Computed values

Crystal	Case	Functional	HOMO eigenvalue [eV]	LUMO eigenvalue (state may have diffuse character) [eV]	Implicit-solvent free energy of solvation [kJ mol⁻¹]	μ (center-of-mass origin) [D]
[Pb(C<sub>3</sub>H<sub>4</sub>N<sub>2</sub>)<sub>2</sub>(H<sub>2</sub>O)<sub>2</sub>]²⁺ complex in water	distorted seesaw, singlet, ligand bound by 2 ring N, protonated at ring N ×2; ligand, in any protonation state: imidazole	ωB97M-V/SMD//B3LYP-D4 with no outer waters	-9.312	0.662	-784.3	5.96
[Co(C<sub>9</sub>H<sub>6</sub>NO)(H<sub>2</sub>O)<sub>4</sub>]⁺(aq)	octahedral, quartet, ligand bound by 1 phenolic O and 1 ring N; ligand, in any protonation state: 8-hydroxyquinolinate	ωB97M-V/SMD//B3LYP-D4 with no outer waters	-7.650	0.246	-315.2	13.47
[Hf(C<sub>9</sub>H<sub>6</sub>NO)(OH)(H<sub>2</sub>O)<sub>5</sub>]²⁺ complex in water	dodecahedral, singlet, ligand bound by 1 phenolic O and 1 ring N; ligand, in any protonation state: 8-hydroxyquinolinate	ωB97M-V/SMD//B3LYP-D4 with no outer waters	-8.251	-0.119	-847.7	16.33
[Hf(C<sub>6</sub>H<sub>4</sub>O<sub>2</sub>)<sub>2</sub>(OH)<sub>2</sub>]2− in water	distorted octahedral, singlet, ligand bound by 4 phenolic O; ligand, in any protonation state: catecholate	ωB97M-V/SMD//B3LYP-D4 with no outer waters	-7.250	0.908	-717.8	3.38